First-principles data

PW91 run on CaCd4Sb4Ti (space group P2/m, monoclinic), +2.4% uniaxial strain along [010] finished: density of states within about 0.2 eV of the Fermi level = 0.438 states/eV per atom, spin polarisation near the Fermi level = 68.71 %, largest spin moment on one atom = 1.344 μB
rev-vdW-DF2 run on vanadium pentasulfide (space group P2/m, monoclinic), at 3 GPa finished: density of states within about 0.2 eV of the Fermi level = 0.650 states/eV per atom
DFT-PBE run on AuPdSn8 (space group C222, orthorhombic) (remark: doubtful: the k-mesh, or the interpolation on it, may be too coarse) finished: density of states within about 0.2 eV of the Fermi level = 0.433 states/eV per atom
WC run on Al6NbW (space group Cmmm, orthorhombic) finished: density of states within about 0.2 eV of the Fermi level = 0.386 states/eV per atom
DFT-PBE run on Ag3Cu3Sn2 (space group Pm) finished: density of states within about 0.2 eV of the Fermi level = 0.287 states/eV per atom
DFT-PBEsol run on C5HfNb4 (space group R-3m, rhombohedral), +2.4% biaxial strain in the (0001) plane (remark: doubtful) finished: density of states within about 0.2 eV of the Fermi level = 0.242 states/eV per atom
PW91 run on TiWAl (space group Fmm2), -2.4% uniaxial strain along [010], other dimensions held finished: density of states within about 0.2 eV of the Fermi level = 0.856 states/eV per atom, energy relative to the unstrained cell = 8.461 meV/atom, uniaxial stress, positive in tension = -6.955 GPa
DFT (LDA) run on W2RuPt (space group Pmm2) finished: density of states within about 0.2 eV of the Fermi level = 0.780 states/eV per atom, mean Fermi velocity = 4.201 10⁵ m/s
SCAN run on rock-salt vanadium carbide (space group Fm-3m, cubic), -1% biaxial strain in the (001) plane finished: density of states within about 0.2 eV of the Fermi level = 0.526 states/eV per atom, mean Fermi velocity = 4.994 10⁵ m/s, energy relative to the unstrained cell = 4.969 meV/atom, mean in-plane stress, positive in tension = -7.347 GPa
DFT-PBE run on CsCl-type nickel monosilicide finished: density of states within about 0.2 eV of the Fermi level = 0.334 states/eV per atom
DFT-PBEsol run on HfTiN2 (space group P4/mmm), -1% biaxial strain in the (100) plane finished: density of states within about 0.2 eV of the Fermi level = 0.383 states/eV per atom, mean Fermi velocity = 7.806 10⁵ m/s, energy relative to the unstrained cell = 4.069 meV/atom, mean in-plane stress, positive in tension = -6.245 GPa
r²SCAN+rVV10 run on NbMoS4 (space group Cm) finished: density of states within about 0.2 eV of the Fermi level = 0.429 states/eV per atom
DFT-PBEsol run on nickel monoboride (space group Cmcm, orthorhombic) finished: density of states within about 0.2 eV of the Fermi level = 0.282 states/eV per atom, mean Fermi velocity = 4.810 10⁵ m/s
DFT-PBEsol run on ordered NiGe0.5Si0.5 (space group Pmc2_1, orthorhombic), +1.5% uniaxial strain along [100] finished: density of states within about 0.2 eV of the Fermi level = 0.265 states/eV per atom, energy relative to the unstrained cell = 0.816 meV/atom, uniaxial stress, positive in tension = 1.313 GPa
PW91 run on Cu2ScTi (space group Pmm2, orthorhombic) finished: density of states within about 0.2 eV of the Fermi level = 0.905 states/eV per atom, mean Fermi velocity = 1.989 10⁵ m/s
DFT-PBEsol run on BaGa4Mg (space group Pmmm, orthorhombic) finished: density of states within about 0.2 eV of the Fermi level = 0.452 states/eV per atom